Computed values

1. amorphous InGaZnO4 (a-InGaZnO4), O atom (bonded to 3 Ga; 3.92 Å from the defect) at an O vacancy (charge 0; the missing O was bonded to 3 In and 1 Ga; nearest metals In at 1.5 Å, In at 2.1 Å, Ga at 2.5 Å, In at 2.8 Å and Ga at 3.5 Å): r2SCAN (remark: not checked against measurements; a learned potential made the glass; with the core hole its sign may differ) initial-state O 1s core-level shift (CLS) from the mean O binding energy in the defect-free film 0.70 eV, initial-state ΔBE(O 1s) vs. the same atom without the defect -0.04 eV